Simulation summary

gaseous HNEt2, name: diethylamine
functional: ωB97X-D3(BJ)
vibrational zero-point energy: 4.092 eV

gaseous SeBr, name: selenium monobromide
functional: ωB97X-D3(BJ)
vibrational zero-point energy: 0.021 eV
ω_harm: 346 1/cm

gaseous BMeCl⁺, singlet, cation of: chloro(methyl)boron
functional: ωB97X-D3(BJ)
vibrational zero-point energy: 1.099 eV
smallest harmonic wavenumber: 294 1/cm
highest harmonic vibrational frequency: 3117 1/cm

gaseous Pt(C2H4)(CO)2⁺, doublet, cation of: dicarbonyl(ethylene)platinum
functional: ωB97X-D3(BJ)
vibrational zero-point energy: 1.913 eV

gaseous GeF4(PH3)⁺, doublet, in loosely held pieces, cation of: tetrafluoro(phosphine)germanium
functional: ωB97X-D3(BJ)
vibrational zero-point energy: 0.973 eV

gaseous InH3(NH3)⁻, doublet, in loosely held pieces, anion of: amminetrihydridoindium
functional: ωB97X-D3(BJ)
vibrational zero-point energy: 1.402 eV
smallest harmonic wavenumber: 66 1/cm
highest harmonic vibrational frequency: 3592 1/cm

gaseous In(iPr)2⁻, singlet, anion of: diisopropylindium
functional: ωB97X-D3(BJ)
vibrational zero-point energy: 4.960 eV

gaseous InF2Cl, name: chlorodifluoroindium
functional: ωB97X-D3(BJ)
vibrational zero-point energy: 0.125 eV

gaseous Rh(OH)3⁺, doublet, cation of: trihydroxorhodium
functional: ωB97X-D3(BJ)
vibrational zero-point energy: 1.168 eV
smallest harmonic wavenumber: 199 1/cm
highest harmonic vibrational frequency: 3722 1/cm

gaseous TaF4(OtBu)⁻, doublet, anion of: (tert-butoxo)tetrafluorotantalum
functional: ωB97X-D3(BJ)
vibrational zero-point energy: 3.638 eV

gaseous ZrF2Cl2⁻, doublet, anion of: dichlorodifluorozirconium
functional: ωB97X-D3(BJ)
vibrational zero-point energy: 0.147 eV
smallest harmonic wavenumber: 64 1/cm
highest harmonic vibrational frequency: 575 1/cm

gaseous Ru(allyl)(CO)2⁺, singlet, cation of: (allyl)dicarbonylruthenium
functional: ωB97X-D3(BJ)
vibrational zero-point energy: 2.427 eV

gaseous GeCl(NH2)2, name: diamidochlorogermanium
functional: ωB97X-D3(BJ)
vibrational zero-point energy: 1.443 eV
smallest harmonic wavenumber: 155 1/cm
highest harmonic vibrational frequency: 3671 1/cm

gaseous Ga(SiCl3)Cl2⁺, doublet, cation of: dichloro(trichlorosilyl)gallium
functional: ωB97X-D3(BJ)
vibrational zero-point energy: 0.246 eV
smallest harmonic wavenumber: 16 1/cm
highest harmonic vibrational frequency: 707 1/cm

gaseous Sn(iPr)(NMe2)2, name: bis(dimethylamido)(isopropyl)tin
functional: ωB97X-D3(BJ)
vibrational zero-point energy: 7.007 eV

gaseous WCpH, name: (cyclopentadienyl)hydridotungsten
functional: ωB97X-D3(BJ)
vibrational zero-point energy: 2.416 eV

gaseous Me2SO⁺, doublet, cation of: dimethyl sulfoxide
functional: ωB97X-D3(BJ)
vibrational zero-point energy: 2.171 eV

gaseous IrMe(CO)4⁻, doublet, anion of: tetracarbonyl(methyl)iridium
functional: ωB97X-D3(BJ)
vibrational zero-point energy: 1.828 eV

gaseous ZnMe(tBu)⁻, doublet, anion of: (tert-butyl)(methyl)zinc
functional: ωB97X-D3(BJ)
remark: more diffuse functions might bind the anion more; the ion is at best metastable
vibrational zero-point energy: 4.180 eV

gaseous Rh(thd)(CO)⁺, doublet, cation of: carbonyl(2,2,6,6-tetramethyl-3,5-heptanedionato)rhodium
functional: ωB97X-D3(BJ)
vibrational zero-point energy: 7.992 eV

gaseous Rh(SiH3)⁺, doublet, rearranged, cation of: (silyl)rhodium
functional: ωB97X-D3(BJ)
vibrational zero-point energy: 0.634 eV
smallest harmonic wavenumber: 336 1/cm
highest harmonic vibrational frequency: 2298 1/cm

gaseous Ru(OAc)2⁺, quartet, cation of: bis(acetato)ruthenium
functional: ωB97X-D3(BJ)
vibrational zero-point energy: 2.807 eV

gaseous AlCl(NMe2)⁻, singlet, anion of: chloro(dimethylamido)aluminium
functional: ωB97X-D3(BJ)
vibrational zero-point energy: 2.250 eV

gaseous TiFCl3⁻, doublet, anion of: trichlorofluorotitanium
functional: ωB97X-D3(BJ)
vibrational zero-point energy: 0.141 eV
highest harmonic vibrational frequency: 661 1/cm

gaseous Ru(acac)(CO)2, name: (acetylacetonato)dicarbonylruthenium
functional: ωB97X-D3(BJ)
vibrational zero-point energy: 3.571 eV

gaseous SiMe(OSiH3)⁻, doublet, anion of: methyl(siloxo)silicon
functional: ωB97X-D3(BJ)
vibrational zero-point energy: 1.765 eV

gaseous LaCl3(NH3)⁺, doublet, cation of: amminetrichlorolanthanum
functional: ωB97X-D3(BJ)
vibrational zero-point energy: 1.115 eV
smallest harmonic wavenumber: 16 1/cm
highest harmonic vibrational frequency: 3558 1/cm

gaseous ReO3⁻, singlet, anion of: rhenium trioxide
functional: ωB97X-D3(BJ)
vibrational zero-point energy: 0.231 eV

gaseous Mg(O2CH), name: (formato)magnesium
functional: ωB97X-D3(BJ)
vibrational zero-point energy: 0.644 eV
smallest harmonic wavenumber: 264 1/cm
highest harmonic vibrational frequency: 3072 1/cm

gaseous Mo(CO)2(N2)⁺, quartet, cation of: dicarbonyl(dinitrogen)molybdenum
functional: ωB97X-D3(BJ)
remark: a ground state's spin is unsure
vibrational zero-point energy: 0.641 eV
smallest harmonic wavenumber: 55 1/cm
highest harmonic vibrational frequency: 2471 1/cm

gaseous Ir(OMe)3⁻, doublet, anion of: trimethoxoiridium
functional: ωB97X-D3(BJ)
vibrational zero-point energy: 3.371 eV

gaseous [(NbCl5)2]⁻, doublet, anion of: niobium pentachloride dimer
functional: ωB97X-D3(BJ)
vibrational zero-point energy: 0.383 eV